Computed values

We ran PBE on Ge2O8PbSi [P2, no. 3] (on the lattice of SnGe2SiO8) (remark: doubtful) and found that its static dielectric constant κ is 17.
We ran PBE on CoCu3 [Pmm2, no. 25] and found that its net magnetization is 0.4 μ_B/atom.
We ran SevenNet-0 (machine-learned potential) on CuO2Tl [P4/mmm, no. 123] (at 12 GPa, started as P4mm) and found that its V/N is 12 Å3/atom.
When AuCu2Sn [Fm-3m, no. 225] is calculated with LDA, the electronic DOS in a window of about ±0.2 eV centered on the Fermi energy is 0.253 states/eV per atom and the mean Fermi speed is 11.33 10⁵ m/s.
When beta-NOTa [P2_1/c, no. 14] (+2% uniaxial strain along [100]) is calculated with PBE (remark: doubtful), the directionally averaged hole effective mass (harmonic mean) is 1.162 m₀.
We ran vdW-DF-C09 on ordered CdS0.5Se0.5 [Cm, no. 8] and found that its heat of formation is -0.6 eV atom⁻¹.
We ran MACE-MPA-0 (machine-learned potential) on ordered Mg0.5Hg0.5Se [R3m, no. 160] (remark: without LO-TO splitting) and found that its maximum zone-center phonon frequency (no LO-TO splitting) is 262 cm-1.
When Mo2TiN3 [P-3m1] (at 1.5 GPa) is calculated with WC, the calculated bandgap energy is 0.0 eV.
We ran PET-OMat-S+D3(BJ) (machine-learned potential) on AsF8Ta [Cmmm, no. 65] and found that its V/N is 15 Å3/atom.
We ran r²SCAN on ordered AlAs0.25P0.75 [P-43m, no. 215] and found that its V/N is 21 Å3/atom.
When TiSi3O8 [P3m1] (-1.2% uniaxial strain along [1-100]) is calculated with PBEsol, the calculated direct band gap is 4.352 eV.
When HfSi4W [C2/m, no. 12] is calculated with WC (remark: doubtful: it includes the strain energy of another functional's geometry), the heat of formation is -0.4 eV atom⁻¹.
When Na2AgAl3O6 [C2/m] (C2/m order with 56% unlike pairs) is calculated with AM05 (remark: doubtful: it includes the strain energy of another functional's geometry), the relative energy vs. the C2/m ordering with 67% heteroatomic pairs is -3.897 meV/atom.
When Ga2MnPt4Re [R-3m, no. 166] is calculated with PBEsol (remark: doubtful), the net magnetization is 0.6 μ_B/atom.
When HfSn2SiO8 [P2/m] is calculated with PBEsol, the crystallographic density Dx is 7.119 g/cm^3, the average nearest-neighbor distance is 1.947 Å, the a-axis lattice constant is 4.623 Å, the b-axis lattice constant is 3.096 Å, the c-axis lattice parameter is 9.322 Å and the conventional unit cell angle β is 90.94 °.
We ran LDA on ordered Al2Se1.5Te1.5 [P2/m, no. 10] and found that its electronic DOS in a window of about ±0.2 eV centered on the Fermi energy is 0.173 states/eV per atom.